a near-interface V_As at the cation-terminated In0.5Ga0.5As(001)/Al2O3 interface (at a depth of 7.9 Å in In0.5Ga0.5As from interface 2 with Al2O3, bottom In0.5Ga0.5As(001) face with cation termination, site with bonds to 2 Ga and 2 In) was studied in HSE06 (remark: one site in one model; shallow levels aren't counted), where its stable charge state across the In0.5Ga0.5As band gap equals 1 e.

Pb_Si in 4H-carborundum (P63mc) (polytype 4H, site Si_h, defect charge q = 0, defect conc. 1E20/cm3, directional avg.) was studied in HSE06 (partly with r²SCAN force constants) + T-matrix and Boltzmann transport (remark: the same calculation in r2SCAN missed its lab check; from a small supercell, whose images affect the defect strongly), where its reduction in lattice thermal conductivity at 300 K equals 70 % and its defect contribution to the thermal resistivity at 300 K equals 4.9 m K/kW.

The reaction SiH3CH3(g) + H* → SiH2CH3* + H2(g) (exchange with a surface group; the two bonds swap partners) at a surface Si atom on hydrogen-terminated Si(001)-2×1 surface (2.36 nm² surface cell) was studied in r²SCAN+rVV10 (remark: not checked against measurements), where its reactant Ead (negative for exothermic adsorption) equals -0.23 eV, its ΔE from infinitely separated reactants to infinitely separated products equals -0.20 eV, its reaction energy from isolated reactants to adsorbed products (before desorption) equals -0.24 eV and its desorption energy of the gaseous byproduct equals 0.04 eV.

Hf on Si's site paired with one Si vacancy in HfSi2 (Cmcm) was studied in PBEsol + transition-state theory with r²SCAN vibrations (remark: the same calculation in r2SCAN missed its lab check on diffusion in compounds), where its log10 of the defect diffusion coefficient along the b axis in cm²/s at 300 °C equals -21.1.

Within r²SCAN+rVV10//rev-vdW-DF2, the loss of one H atom from adsorbed SiH3 to the Ru(0001) surface, leaving SiH2* and H* (remark: the same calculation in rev-vdW-DF2 missed its lab check) is found to have an intrinsic activation energy of the surface step, from the adsorbed reactant of 0.01 eV.

CH3C* → CH3* + C* on Rh(111) was studied in harmonic transition-state theory on optB88-vdW//rev-vdW-DF2 (remark: the same calculation in rev-vdW-DF2 missed its lab check on barriers), where its log10 of the rate constant of the forward reaction in s⁻¹ at 200 °C equals -4.5, its log10 of the rate constant of the forward reaction in s⁻¹ at 300 °C equals -1.3, its log10 of the rate constant of the forward reaction in s⁻¹ at 400 °C equals 0.9 and its log10 of the reverse rate constant in s⁻¹ at 300 °C, per site at unit coverages equals 6.7.

Within PBE0-D3(BJ), the gas-phase reaction WCl(OiPr)5 → W(OiPr)5 + Cl is found to have a W-Cl bond length to the leaving ligand in the reactant of 2.466 Å, a Σ(Wiberg-Mayer bond orders) to the leaving ligand of 0.57, a relaxed force constant of the cleaved bond, before cleavage of 104 N/m, a total Bader charge of the departing ligand in the reactant complex of -0.65 e and an electronic dissociation energy to unrelaxed fragments of 456 kJ/mol.

Within ωB97M-V//ωB97X-D3(BJ), the gas-phase EI fragmentation pathway Ir(SiH3)(CO)2 + e⁻ → [Ir(CO)2]⁺ + SiH3 + 2e⁻ (remark: not checked against measurements; a ground state's spin is unsure) is found to have a reaction threshold energy from thermochemistry at 0 K of 11.18 eV.

Within r²SCAN, an In atom (with a share of the trapped electrons; neighbours O at 2.08, 2.10 and 2.12 Å; nearest metal In at 2.90 Å; 3.64 Å from the defect) at interstitial H (charge -1; as a hydroxyl; nearest metals Ga at 2.3 Å, In at 2.6 Å, Ga at 2.7 Å, In at 3.0 Å and Ga at 3.5 Å) in amorphous In-Ga oxide (In:Ga = 2:1) (remark: a learned potential made the glass; it may ionize in a larger cell; metals trap two of the electrons, and in HSE06 such forms are almost never as stable as charge +1; includes a lasting rearrangement of the glass) is found to have a change in atomic-sphere s occupancy Δns (same atom, with the defect minus without) of 0.18.

Within ωB97M-V//r²SCAN+rVV10, the reaction O-H* + MoO2Cl2 → O-MoO2Cl* + HCl at a full inhibitor layer of butanethiol (bound by BuSH + OH* → C4H9S* + H2O; 2.7 per nm²) on amorphous TiO2 with 4.1 OH per nm² (1.46 nm² cell) (remark: not checked against measurements; one patch of a glass that a learned potential made) is found to have a ΔEr for forming the adsorbed products from the non-interacting reactants of -0.67 eV.

Within optB88-vdW//r²SCAN+rVV10, the reaction RuO4 → RuO4* (with its Ru=O added across a bond of the surface's Si, which opens) on amorphous SiO2 with 4.1 F per nm² (1.45 nm² cell) (remark: r2SCAN+rVV10 missed its lab check on barriers; a higher saddle may lie on the way; an unconfirmed saddle; one patch of a glass that a learned potential made; the slab has a lower form) is found to have a reaction barrier from the adsorbed state of 1.08 eV and a transition-state energy relative to the separated reactants of 0.48 eV.

the aqueous cleavage of the Si-Ge bond of Si(OSiH3)(GeH3)2-GeH3 (a cluster model of SiGe under its native oxide) by F⁻ (3 further explicit waters, etchant at 1 mol/L, associative path) was studied in PBE0-D3(BJ)/SMD//B3LYP-D4 (remark: this method missed its lab check; no saddle was found, so a constrained structure stands in for it), where its Gibbs free energy change ΔG on going from the separated reactants to the second TS (Si–Ge scission) at 25 °C equals 60.0 kJ/mol.

the dissociation of an isolated SiHFClI molecule into SiHClI and F⁻ upon capture of a free electron was studied in r²SCAN-D4//ωB97X-D3(BJ) (remark: not checked against measurements), where its reaction threshold energy from thermochemistry at 0 K equals 3.02 eV.

Within transition-state theory on r²SCAN+rVV10, the reaction Si-O + HF → Si-F + H-O of one molecule with one Si-O bond in borosilicate glass with a 4:15 molar ratio of boron to silicon (model composition Si30B8O72) (single typical site: bond length 1.61 Å, Si under attack with 4 O neighbors, departing O with 2 Si neighbors and a bond angle of 148°) (remark: not checked against measurements; the glass is a bond-switching model; no tunnelling or back reaction) is found to have a base-10 logarithm of the ZPE-inclusive rate prefactor in s⁻¹ at 900 °C of 11.7.

t-phase ZrO2 (P42/nmc) with 6.25% Nd (cation-site basis) and 1.56% compensating O vacancies (O-site basis) (unstressed, disorder represented by a single Zr30Nd2O63 quasirandom cell) was studied in PBEsol (remark: not checked against measurements; the cell is held, and may deform if free), where its mean optical dielectric constant equals 5.52.

wurtzite Ga0.75Sc0.25N containing 12.5 at.% yttrium relative to total cations (zero stress, single Ga30Sc12Y6N48 SQS, homogeneous polarization switching via the nonpolar h-BN-like phase) was studied in PBEsol (remark: not checked against measurements), where its transition-state energy for polarization switching, relative to the initial polar state equals 167.0 meV per formula unit and its energy difference between the reversed and initial states at fixed dopant positions equals 3.1 meV per formula unit.

Within r²SCAN, tetragonal (P42/nmc) ZrO2 with Si on 6.25% of the cation sites and uncompensated vacancies on 3.12% of the O sites (stress-free, one quasi-random Zr30Si2O62 cell) (remark: not checked against measurements) is found to have a shortest pseudocubic lattice parameter of 5.069 Å, a median of the three pseudocubic lattice parameters of 5.073 Å and a long-axis lattice parameter of the pseudocubic cell of 5.201 Å.

Within harmonic transition-state theory on optB88-vdW//rev-vdW-DF2, the reaction SiHN(CH3)2* → N(CH3)2* + SiH* on Si-terminated TiSi(210) (axes b < c < a) (remark: the same calculation in rev-vdW-DF2 missed its lab check on barriers) is found to have a log10 of the rate constant of the forward reaction in s⁻¹ at 200 °C of 4.0, a log10 of the rate constant of the forward reaction in s⁻¹ at 300 °C of 5.7, a log10 of the rate constant of the forward reaction in s⁻¹ at 400 °C of 7.0 and a log10 of the reverse rate constant in s⁻¹ at 300 °C, per site at unit coverages of 10.4.

P substituting for Ir at the Σ3 (112)[1-10] symmetric tilt grain boundary in IrAl with the CsCl structure (replacing Ir at the most open boundary site, coverage of one solute atom per 0.88 nm²) was studied in r²SCAN (remark: not checked against measurements), where its segregation energy from substitutional solution in the IrAl bulk (negative when the solute is bound) equals -0.60 eV.

Within ωB97X-D3(BJ), gaseous GeMe(NMe2) (name: (dimethylamido)(methyl)germanium) is found to have a center-to-ligand Ge-C separation of 1.996 Å, a Ge–N distance of 1.825 Å and a C–Ge–N valence angle of 100 degrees.

Within ωB97X-D3(BJ), gaseous Al(SiMe3)Cl⁺ (singlet, rearranged, cation of: chloro(trimethylsilyl)aluminium) is found to have an Al–Si distance of 3.607 Å and an Al–Cl distance of 2.422 Å.

An O atom (of a hydroxyl; neighbours Zn at 1.93 Å (which has 4 O), Zn at 2.07 Å (4 O), In at 2.43 Å (5 O); H at 0.979 Å; 0.98 Å from the defect) at interstitial H (charge +1; as a hydroxyl; nearest metals Zn at 2.4 Å, Zn at 2.5 Å, In at 2.8 Å, Ga at 3.0 Å and In at 3.1 Å) in amorphous In-Ga-Zn-O (In:Ga:Zn = 2:1:2) (1 eV line broadening, absolute energy scale set by the measured peak of ZnO) was studied in r²SCAN with a full core hole (remark: such values missed their lab check; a learned potential made the glass), where its oxygen K-edge photoabsorption onset (defined by σ reaching 0.25 Mb) equals 533.55 eV, its O K-edge absorption centroid position in the 528–548 eV window equals 539.15 eV, its 1st peak energy in O K-XANES (of 3 peaks) equals 536.8 eV, its O K-edge absorption peak energy (2nd of 3 peaks) equals 538.0 eV and its photon energy at the 3rd of 3 O K-edge absorption maxima equals 543.8 eV.

Within HSE06, N2 on S's site in free-standing monolayer 2H-WS2 (remark: a charge is only barely stable) is found to have an equilibrium charge state at midgap of 0.00 e, a largest stable q (signed) of 1 e and a lower end of the range of stable charges of -1 e.

An O atom (bonded to 1 In, 2 Ga and 1 Zn; 3.75 Å from the defect) at interstitial H (charge +1; as a hydroxyl; nearest metals Zn at 2.4 Å, Zn at 2.5 Å, Ga at 2.6 Å, Zn at 2.7 Å and In at 2.7 Å) in amorphous In-Ga-Zn-O (In:Ga:Zn = 1:3:2) was studied in HSE06 on r²SCAN geometries (remark: such values missed their lab check; a learned potential made the glass), where its ¹⁷O quadrupole coupling constant (C_Q) equals -1.74 MHz.